Computed values

Crystal	Space group	Case	Theory	Average nearest-neighbor distance [Å]	Minimum distance from Co to its nearest neighbors [Å]	Longest Co–X distance (X = first-shell neighbor) [Å]
MnFeCo3Ni3	P4mm	+2.25% biaxial strain in the (001) plane, other dimensions held	PBEsol	2.471	2.446	2.519